First-principles data

Compound; Case; Theory; Remark; Core-level F 1s binding energy (from the vacuum level of the adsorbate-free surface, calibrated to one measured line) [eV]
fluorinated monoclinic HfO2(-111) surface (18.3 F/nm²); "surface F atom (bonded to 2 Hf, and to Zr of the adsorbate; 0.8 Å below the adsorbate-free surface's top heavy atom) beside intact adsorbed ZrCl4, adsorbate coverage of 0.76 per nm²"; PBEsol ΔSCF on r2SCAN+rVV10 geometries; "its lab check passed, but had no case like this; the surface is metastable, as it has a lower form; partly dissociated, with a bond stretched by over 18%"; 692.42